* Mo(CH$_2$CHCHCH$_2$)$_3$* → Mo(CH$_2$CHCHCH$_2$)$_2$(CH$_2$CHCHCH)* + H* on Mo(110): rev-vdW-DF2 (remark: this method puts whole depositions too far uphill) reaction energy E$_{rxn}$, non-interacting separate adsorbates -1.09 eV
* clean p(2×2)-reconstructed Si$_{0.5}$Ge$_{0.5}$(100) surface with asymmetric dimers, S atom (bonded to 2 H, and to Si of the surface) of intact adsorbed H2S, coverage 0.82 × 10¹⁴ cm⁻²: HSE06 ΔSCF on r²SCAN+rVV10 geometries (remark: not checked against measurements; one random arrangement of the alloy; at best metastable, as a reacted form is lower) S 2p3/2 CLS relative to S coordinated to 2 H in an isolated H$_2$S molecule -0.81 eV
* monoclinic hafnium oxide (space group P2$_1$/c), sulfur–strontium complex (SO–SrHf), charge -1, spin 1/2, on the O site with 3 Hf at a mean 2.08 Å, about C1 symmetry, nucleus: Hf with 7 O at 2.06 to 2.25 Å and 1 S at 2.73 Å, 2.73 Å from the atom with the most spin: r²SCAN on HSE06 geometries (remark: this charge is never the stable one) N↑ − N↓ in the atom's Voronoi cell -0.006 electrons
* cubic InAl$_3$As$_4$ (space group P$\bar{4}$3m), interstitial chlorine atom (Cl$_{\mathrm{i}}$), ordered alloy: DFT-r2SCAN nearest-neighbour Cl–Al distance, charge state +1 2.22 angstrom, nearest-neighbour Cl–Al distance, charge state -1 2.39 angstrom
* C_O with added H near the a-HfO$_2$/a-InGaZnO$_4$ interface, depth in a-InGaZnO$_4$ = 3.7 Å, relative to interface 2: HISS (remark: one site in one model; the glass itself may hold the carrier; the passivant doesn't stay bonded at the defect; includes a wider rearrangement of the stack; its depth differs with its charge; the same calculation in HSE06 missed its lab check) ε(+7/+5) − E$_{VBM}$, a-InGaZnO$_4$ 3.11 eV
* Ti2Ni-type Mg$_2$Pd, r2SCAN-relaxed structure: LAK ⟨v$_F$⟩ 6.84 ×10⁵ m/s
* the aqueous cleavage of the Ge-Si bond of Ge(SiH3)2(OH)-SiH3 (a cluster model of SiGe) by water (helped by H3PO4), 3 further explicit waters, etchant at 1 mol/L, direct path with no adduct: B3LYP-D4/C-PCM (remark: this method missed its lab check; ωB97M-V's barriers for Ge and SiGe are far above those from measured etch rates) free energy rise between the two structures that determine the ωB97M-V barrier (25 °C) 161.6 kJ mol⁻¹
* gas-phase silylation MoH2Cp2 + Si2Cl6 → MoH(SiCl3)Cp2 + SiHCl3: transition-state theory with Eckart tunneling on PBE0-D3(BJ)//ωB97X-D3(BJ) (remark: not checked against measurements; part of the path wasn't followed, so the barrier may be higher) log10(k$_∞$/cm³ molecule⁻¹ s⁻¹) at 100 °C -25.4, log10(k$_∞$/cm³ molecule⁻¹ s⁻¹) at 200 °C -23.4, log10(k$_∞$/cm³ molecule⁻¹ s⁻¹) at 300 °C -22.1, log10(k$_∞$/cm³ molecule⁻¹ s⁻¹) at 400 °C -21.2
* a (110) superlattice of perovskite BaTiO3 and CaTiO3, 1 and 1 cation planes in turn, stress-free, space group Amm2, pseudocubic axes a ≤ b: DFT-PBEsol (remark: not checked against measurements; functionals give different forms of the perovskite cell) cell parameter a 3.821 angstrom, b-axis length 4.242 angstrom, c-axis length 3.829 angstrom, V/Z 62.07 Å3, mean bridging-anion bond angle between neighbouring octahedra 162.1 °
* Langmuir–Hinshelwood step between Ru(hfac)* and O* forming Ru* and CF$_3$C(O)$_2$CHC(CF$_3$)O* on Ru(0001), hfac: hexafluoroacetylacetonate: RPBE//rev-vdW-DF2 (remark: the saddle is only one stage's, and another may be higher; the barrier may be far too high, as the path may not begin at the reactant's lowest pose; DFT didn't follow the whole path) energy barrier measured from the isolated adsorbed reactants 1.38 eV
* (111) face of bare aluminum, ordered monolayer of the amine C8H19N (R-NH2 → RNH2*, R = octyl), 4.15 molecules/nm², 2 per cell: optB88-vdW on rev-vdW-DF2 geometries (remark: this kind of calculation missed its lab check; such changes were mostly too negative; noisy by about 0.05 eV; a thicker slab binds a little more weakly; its size may be too small, as electrons may leak into the layer) work function shift ΔΦ on coating -2.48 eV
* amorphous InGaZnO$_4$ with a low mass density of 4.75 g cm⁻³, O atom (neighbours Zn at 1.98 Å (which has 4 O), Zn at 1.99 Å (4 O), Zn at 2.02 Å (4 O), In at 2.07 Å (5 O)), pristine structure from quench run 5, 1 eV line broadening, absolute energy scale set by the measured peak of ZnO: r²SCAN with a full core hole (remark: not checked against measurements; a learned potential made the glass) peak absorption cross section at the oxygen K edge (1st peak out of 2) 1.40 Mb, O K-edge XAS peak cross-section (peak 2 of 2) 0.57 Mb
* aqueous cleavage of the Si-Ge bond of Si(OH)2-Ge on an edge of a ten-atom cage cut from silicon and capped with H, as on a (100) face, with Si elsewhere (a cluster model of SiGe) by OH⁻, explicit solvation by 3 further H2O, 1 mol dm⁻³ etchant, by an associative mechanism: PBE0-D3(BJ)/SMD//B3LYP-D4 (remark: this method missed its lab check; the change with temperature is unreliable; ωB97M-V's barriers for Ge and SiGe are far above those from measured etch rates) decadic logarithm of the Eyring–Polanyi rate per bond in s⁻¹ at 80 °C with etchant at 1 mol dm⁻³ 2.7
* an O vacancy near the interface of Si2N2O on Si(001), 1.8 Å into the amorphous Si2N2O from interface 2, at a site bonded to 2 Si: DFT-HSE06 (remark: one site in one model; one charge is only metastable; the defect moves or rebonds away from this site; its rebonding leaves an atom further out short of a bond; this method missed its lab check; includes rebonding) ΔQ (+2/+1) 4.0 amu^½ Å
* Ta_Ga-substituted α-Ga$_2$O$_3$ (R-3c) at an Ta fraction of 1.56% on the Ga site, 6.5×10²⁰ cm⁻³, periodic neutral doping, host r2SCAN lattice, site symmetry 1, without spin-orbit coupling: DFT-r2SCAN (remark: not checked against measurements; another form is close in energy, and other methods may prefer it; one dopant per cell can't show mixed charge states) number of free electrons per dopant atom 1
* one N atom on free-standing monolayer 1H-WS2 with one S vacancy in the upper face, at the transition state for passing through: r²SCAN+rVV10 (remark: a lower path may be missing) perpendicular height above the median plane of the sheet -1.96 angstrom, Bader charge on N -1.12 e, PAW-sphere magnetic moment of N 0.12 Bohr magnetons, nearest-neighbor distance from guest N to sheet S 1.58 angstrom, nearest-neighbor distance from guest N to sheet W 2.15 angstrom, maximum displacement magnitude u$_{max}$ among sheet atoms 0.85 angstrom
* interfacial O vacancy in the GeO$_2$/Ge(001) model 2, 1.5 Å into the Ge from interface 1, total charge 0, reaction: Ge-Ge + H2O → Ge-OH + H-Ge: RPBE (remark: one path at one site in one model; the products have a lower arrangement; not checked against measurements) reverse reaction barrier 0.55 eV, E$_{FS}$ − E$_{IS}$ 1.64 eV
* clean (100) surface of MgO, one impact of a neutral 25 eV Ar atom, incident along the normal, aimed at a point 0.1 Å from the highest Mg atom, on a line that passes 0.10 Å from Mg at the top and 0.09 Å from O 2.1 Å below the top, slab at 0 K, at the moment of the greatest force on the projectile: DFT-r2SCAN (remark: not checked against measurements; one trajectory, not a mean) potential energy change ΔE$_{pot}$ from the resting slab and far-off projectile 11.26 eV
* reaction TiCp2* + H* → Ti(Cp)* + CpH* on Si-terminated C49-TiSi2(021) (axes a < c < b): rev-vdW-DF2 (remark: the saddle is only one stage's, and another may be higher; DFT didn't follow the whole path) Ti-C separation at the saddle point for the dissociating bond 2.33 angstrom, length of the forming C-H bond in the transition state 1.51 angstrom, abs(ν$_{imag}$) at the TS, rigid slab 840 1/cm, net atomic Bader charges summed over the adsorbate in the transition state -0.60 e, zero-point energy correction to the forward activation energy -0.07 eV
* Zn on the Ni site at the (011) twin boundary in MnP-type NiSi, solute coverage 3.01 atoms/nm²: LAK + Landauer transport (remark: the same calculation in r2SCAN missed its lab check on pure metals' clean boundaries; may not be converged) additional specific resistance due to the solute 0.020 fΩ m², resistance–area product (RA) 1.91 fΩ m², ⟨R⟩, average electron reflection probability 51.6 %, Landauer conductance per unit cross-sectional area 0.2706 ×10¹⁵ S/m²
* zincblende indium phosphide (space group F$\bar{4}$3m), beryllium–sulfur complex (BeIn–SP), charge 0, C3v symmetry, local vibrational mode: the highest of 6, 2-fold degenerate: HSE06 at r²SCAN's lattice harmonic frequency calculated in the 64-atom host supercell with one k-point 485 1/cm
* gas-phase ligand transfer Rh(hfacac)(CO)$_2$ + Al(CH$_3$)$_2$Cl -> RhCl(CO)$_2$ + Al(hfacac)(CH$_3$)$_2$, hfac: hexafluoroacetylacetonate: transition-state theory with Eckart tunneling on PW6B95-D3(BJ)//ωB97X-D3(BJ) (remark: not checked against measurements; overstated, as the saddle lies below the reactants) log10(k$_∞$/cm³ molecule⁻¹ s⁻¹) at 100 °C -10.4, log10(k$_∞$/cm³ molecule⁻¹ s⁻¹) at 200 °C -11.5, log10(k$_∞$/cm³ molecule⁻¹ s⁻¹) at 300 °C -12.3, log10(k$_∞$/cm³ molecule⁻¹ s⁻¹) at 400 °C -12.8
* (0001) face of bare titanium, ordered monolayer of the amine C6H7N (R-NH2 → RNH2*, R = phenyl), 3.85 molecules/nm², 2 per cell: BEEF-vdW on rev-vdW-DF2 geometries (remark: this kind of calculation missed its lab check; r2SCAN+rVV10's magnetism here may be an artefact; such changes were mostly too negative; not every molecule is bonded to the surface; a ring has leant over, and binds through its carbons; without spin, though the layer may be magnetic) work function shift ΔΦ on coating -1.21 eV
* non-crystalline In–Ga–Zn oxide with [In]:[Ga]:[Zn] = 1:3:6, O atom (bonded to 1 Ga and 2 Zn; 3.04 Å from the defect) at interstitial H (charge -1; as a hydroxyl; nearest metals Ga at 2.5 Å, Zn at 2.5 Å, In at 3.0 Å, In at 3.0 Å and Ga at 3.0 Å): DFT-r2SCAN (remark: such values missed their lab check; a learned potential made the glass; it may ionize in a larger cell; metals trap two of the electrons, and in HSE06 such forms are almost never as stable as charge +1) NQCC C_Q for ¹⁷O 3.86 MHz, EFG tensor asymmetry 0.86
* [Ni(C$_6$H$_5$N$_3$)(H$_2$O)$_5$]²⁺(aq) + C$_6$H$_5$N$_3$(aq) ⇌ [Ni(C$_6$H$_5$N$_3$)$_2$(H$_2$O)$_4$]²⁺(aq) + H$_2$O, ligand, in any protonation state: benzotriazole: LC-ωPBE-D3(BJ)/SMD//B3LYP-D4 with no outer waters (remark: the same calculation in ωB97M-V/SMD missed its lab check; the method's mean absolute error on like measurements is 10.4 log units) log10 of the stability constant at 25 °C 3.1
* diffusion of the interstitial N along the coincidence interface of NiAl(110) with Si-terminated 3C-SiC(111), matched at 10:14 surface cells, rotated by 10.9°, SiC strained by 1.4% and -0.6%: DFT-PBEsol (remark: the same calculation in r2SCAN missed its lab check; an idealized interface) migration barrier along [001] 2.34 eV, migration barrier along [1$\bar{1}$0] 2.26 eV, minimum migration barrier over directions, relative to the bulk value 1.75 eV, migration barrier in the easiest direction minus the bulk's, plus the segregation energy -0.78 eV
* Ge (space group Fd-3m), Ag on Ge's site at the 90° Shockley partial, Burgers vector 1/6⟨112⟩, line along ⟨110⟩, glide plane (111), core structure: glide set, with the double-period reconstruction, one defect per 16.1 Å of line: DFT-r2SCAN (remark: this method missed its lab check in Si) binding energy to the dislocation in charge state -1 (positive = attractive) 1.30 eV
* S vacancy plus F close to the interface between amorphous SiO$_2$ and a MoS$_2$ monolayer, at a depth of 1.5 Å in single-layer MoS$_2$ from interface 1: HSE06+D3(BJ) (remark: one site in one model; this method missed its lab check) thermodynamic charge transition level ε(+1/0) relative to the valence band maximum of monolayer MoS$_2$ 1.06 eV, thermodynamic charge transition level ε(0/-1) relative to the valence band maximum of monolayer MoS$_2$ 1.95 eV
* amorphous Ga-Zn oxide (Ga:Zn = 1:2), Zn atom (bonded to 5 O; 3.54 Å from the defect) at interstitial H (charge -1; as H on metal; nearest metals Zn at 1.6 Å, Zn at 1.7 Å, Zn at 2.3 Å, Zn at 2.5 Å and Ga at 2.9 Å): DFT-r2SCAN (remark: not checked against measurements; a learned potential made the glass; usually not the lowest form at this charge; without the cell's charged background, about 0.2 eV higher per unit of positive charge; with the core hole its sign may differ) initial-state Zn 1s core-level shift (CLS) from the mean Zn binding energy in the defect-free film -0.13 eV, ΔE$_B$(Zn 1s, initial state) with respect to the same site in the defect-free cell -0.14 eV
* Cd-doped Ge (Fd-3m, 6.8×10²⁰ cm⁻³, 1.56 at.% substitutional Cd), periodic neutral impurities, r2SCAN lattice of the undoped host, spin-orbit coupling neglected, conduction band minimum taken at the L point: DFT-r2SCAN (remark: not checked against measurements) undoped-host Γ-valley offset E$_Γ$ − E$_c$ -0.062 eV, change with doping in the energy of the zone-centre valley relative to the conduction band edge 0.007 eV, undoped-host conduction valley offset from the CBM at 0.81 along Γ→X 0.346 eV, Δ(E$_{valley}$ − E$_c$), doped minus undoped, for the CB valley at 0.81 of Γ→X -0.002 eV
* bare hexagonal La2O3(0001), band of the Hf-Cl stretch of Cl bonded to Hf and La (one mode per cell) at the reacting site after the step HfCl4 → HfCl3* + Cl*, 1.2 nm² cell: r²SCAN+rVV10 (remark: such values missed their lab check in r2SCAN+rVV10; other bonds also changed, which the equation doesn't show; the product may have lower forms) harmonic frequency 311 1/cm
* Si DB with three O nearest neighbours near the Si(001)/SiO$_2$ interface (model #4), 3.3 Å into the amorphous SiO2 from interface 1, total charge 0, reaction: Si• + H2O → Si-OH + H: RPBE + transition-state theory with a kT/h prefactor (remark: one path at one site in one model; the bonds that change differ from those named; a higher saddle may be missing; only one step of a longer route, starting from an intermediate; not checked against measurements) log10 of the backward rate constant in s⁻¹, including ZPE correction, at 125 °C 6.4, log10 of the backward rate constant in s⁻¹, including ZPE correction, at 400 °C 9.3